Computed values

orthorhombic TaWCN (Pmm2, #25) by DFT-LDA (remark: doubtful: it includes the strain energy of another functional's geometry) -> ΔEf -0.76 eV per atom